Simulation summary

La2Ir3CuTl4 in P-4m2; PBEsol (remark: without LO-TO splitting); highest Γ-point phonon frequency: 177 cm-1
trigonal CoCu$_{3}$C$_{6}$N$_{6}$ in No. 162, using the CoAg$_{3}$C$_{6}$N$_{6}$ cell parameters; HSE06; computed direct band gap: 3.994 eV
orthorhombic SbFeO$_{3}$ in No. 62; PET-OMat-S (machine-learned potential) (remark: not the ground state); Voigt–Reuss–Hill shear modulus: 64.80 GPa; VRH Young's modulus: 168.4 GPa; Poisson's ratio from the Hill-averaged bulk and shear moduli: 0.299; isotropic aggregate V$_{P}$: 6.040 km s⁻¹; aggregate shear-wave velocity V$_{S}$: 3.232 km s⁻¹; θ$_{D}$ from elastic constants: 468.4 K
tetragonal Ag$_{4}$Cd$_{4}$Bi in No. 139; r²SCAN-L; computed VBM–CBM gap: 0.00 eV
trigonal ZrTiNi$_{2}$Au$_{2}$Al$_{2}$ in No. 156; PET-OMat-S (machine-learned potential); heat of formation: -0.56 eV per atom
rhombohedral MgPd$_{4}$O$_{8}$ in No. 166, applied [11$\bar{2}$0]–[1$\bar{1}$00] shear of +1.2%; PET-OMat-S (machine-learned potential); energy difference ΔE with respect to the unstrained lattice: 9.053 meV per atom; shearing stress: -2.477 GPa
monoclinic Au$_{2}$In$_{2}$Te$_{3}$S in No. 5; PET-OMAD-S (machine-learned potential); heat of formation: -0.18 eV per atom
trigonal ZrP$_{2}$O$_{6}$F$_{2}$ in No. 164; r²SCAN+D3(BJ); bulk modulus B: 41 GPa
monoclinic Hf$_{2}$TiSiO$_{8}$ in No. 10; TPSS; direction-averaged hole mass m$_{h}$ (harmonic mean): 1.847 m0
rhombohedral BiLi2RbCl6 in R-3; PBEsol; bulk modulus B: 15 GPa
hexagonal Ni$_{3}$O in No. 182, using the Ni$_{3}$N cell parameters; r2SCAN; average DOS within approximately ±0.2 eV of the Fermi level: 0.869 states/eV per atom; spin polarisation near the Fermi level: -75.83 %; maximum local spin moment: 0.894 μB
orthorhombic LaPtPd$_{2}$Ga$_{2}$ in No. 65, (010) in-plane biaxial strain of -3.6%; PET-OMat-S (machine-learned potential); V/N: 18.0 Å3/atom
CoIn2 in Fm-3m; r2SCAN; Poisson's ratio from the Hill-averaged bulk and shear moduli: 0.316; isotropic aggregate V$_{P}$: 4.277 km s⁻¹; aggregate shear-wave velocity V$_{S}$: 2.218 km s⁻¹; θ$_{D}$ from elastic constants: 275.4 K
orthorhombic Ga$_{4}$AlP$_{2}$As$_{3}$ in No. 44; GW (G₀W₀@HSE06); computed VBM–CBM gap: 2.10 eV
hexagonal Pt$_{2}$Si (diplatinum silicide) in No. 189, applied [0001]–[1$\bar{1}$00] shear of +1.12%; MACE-MPA-0 (machine-learned potential); energy difference ΔE with respect to the unstrained lattice: 0.350 meV per atom; shearing stress: 0.675 GPa
trigonal Ti$_{2}$SiWC$_{4}$ in No. 156; r2SCAN; ρ: 5.994 g/cm³; mean NN distance: 1.972 angstrom; a-axis lattice constant: 3.233 angstrom; c lattice constant: 10.89 angstrom; mean bond length between the W site and its 4 nearest neighbours: 2.011 angstrom